First-principles data

Calculations on the point defect $\mathrm{In_{Al}}$ in AlY$_3$N in Pm$\bar{3}$m, #221 (1 of 8 replaced) with DFT-r2SCAN yield a mean density of states in a window of roughly ±0.4 eV centred on E$_F$ of 0.378 states/eV per atom.
Calculations on Nb$_5$Ta$_2$HfN$_8$ in P1, #1 with r2SCAN+SOC yield a mean density of states in a window of roughly ±0.4 eV centred on E$_F$ of 0.245 states/eV per atom.
Calculations on InPd$_3$ in Pm$\bar{3}$m, #221 with optB88-vdW yield a mean density of states in a window of roughly ±0.4 eV centred on E$_F$ of 0.733 states/eV per atom.
Calculations on the point defect $\mathrm{Nb_{W}}$ in Rh$_9$WSc$_2$ in P4/mmm, #123 (1 of 4 replaced) with HSE12s yield a mean density of states in a window of roughly ±0.4 eV centred on E$_F$ of 0.561 states/eV per atom.
With r2SCAN+SOC, we obtain for the point defect $\mathrm{La_{Y}}$ (next to 3 As and 3 Te) in Y$_3$AsTe$_2$ in P$\bar{3}$m1, #164 (1 of 12 replaced) a mean density of states in a window of roughly ±0.4 eV centred on E$_F$ of 0.479 states/eV per atom.
Calculations on a neutral Y vacancy (next to 3 In, 3 Sn and 2 Y) in Y10In3Sn3 in P-62m (32-atom cell) with DFT-PBEsol yield a mean density of states in a window of roughly ±0.4 eV centred on E$_F$ of 1.027 states/eV per atom.
Calculations on Pt$_8$Sb in I4/mmm, #139 with DFT-PBEsol yield a mean density of states in a window of roughly ±0.4 eV centred on E$_F$ of 0.957 states/eV per atom.
With rev-vdW-DF2, we obtain for Au6AgSn in P-6m2 a mean density of states in a window of roughly ±0.4 eV centred on E$_F$ of 0.287 states/eV per atom.
With MS1, we obtain for V$_2$Ti$_2$GeSi in P4mm, #99 a mean density of states in a window of roughly ±0.4 eV centred on E$_F$ of 0.563 states/eV per atom.
Calculations on the point defect $\mathrm{Sc_{Zr}}$ in Fe$_3$VZr$_2$ in R$\bar{3}$m, #166 (1 of 8 replaced) with MS-B86bl (remark: doubtful) yield a mean density of states in a window of roughly ±0.4 eV centred on E$_F$ of 0.881 states/eV per atom, an electron spin polarization in an energy window around E$_F$ of 0.73 %, a total magnetic moment per cell of 12.29 μB and a maximum local spin moment of 1.962 μB.
With DFT-PBEsol, we obtain for WTi2SiC4 in Pm a mean density of states in a window of roughly ±0.4 eV centred on E$_F$ of 0.359 states/eV per atom.
Calculations on a neutral Al vacancy (12-fold site) in TaNbCo3Al3 in P4mm (32-atom cell) with r2SCAN+rVV10 yield a mean density of states in a window of roughly ±0.4 eV centred on E$_F$ of 0.646 states/eV per atom, an electron spin polarization in an energy window around E$_F$ of -4.13 %, a total magnetic moment per cell of 13.77 μB and a maximum local spin moment of 1.534 μB.